First-principles data

r2SCAN meta-GGA predicts that CuCPS [Pm] has a density of 3.090 g/cm³ and a mean distance to the nearest neighbour of 1.766 Å.
HSE06 hybrid DFT gives Al₆N₅As [R3] a calculated band gap of 3.3 eV.
GFN1-xTB (tight binding) predicts that MoW₃S₇Se [P3m1] (remark: doubtful: it relaxed to a cell whose proportions differ from the given one's by over 8%) has a volume of 17 Å³/atom.
r2SCAN+D4 gives C₆H₅FN₂ [P1̄] (under an applied pressure of 4.5 GPa) (remark: doubtful) a hole mass (harmonic mean over directions) of 3.474 m_e.
r2SCAN+SOC gives VIn₄ [Im3̄m] a density of states within about 0.2 eV of the Fermi level of 0.399 states/eV per atom, a largest spin moment on one atom of 1.035 μB and a largest orbital moment on one atom, in size of 0.033 μB.
r2SCAN meta-GGA gives CoNi₂Zn [P4mm] a volume of 11 Å³/atom.
mBJ gives LaAuO₂ [Pnnm] (under biaxial strain of +0.5% in the (010) plane) (remark: doubtful) a hole mass (harmonic mean over directions) of 1.293 m_e.
r2SCAN meta-GGA gives ordered CdSe₀.₂₅S₀.₇₅ [Cmmm] an energy of formation of -0.7 eV/atom.
r2SCAN meta-GGA predicts that ordered RhIn₀.₂₅Al₀.₇₅ [P4/mmm] has an energy of formation of -0.9 eV/atom.
PBEsol+DMFT gives WCrNi6 [Pmm2] (-2% uniaxial strain along [010]) a largest lasting moment of a d shell in the paramagnet of 1.571 μB, a largest instantaneous moment of a d shell of 2.579 μB and a mass enhancement of the quasiparticles of 1.954.
HLE17 gives SbSeBr [P3m1] (P3m1 order with 25% unlike pairs) a density of states within about 0.4 eV of the Fermi level of 0.405 states/eV per atom.
AM05 gives Hf₂Al₂C₃ [C2/m] a calculated band gap of 0.0 eV.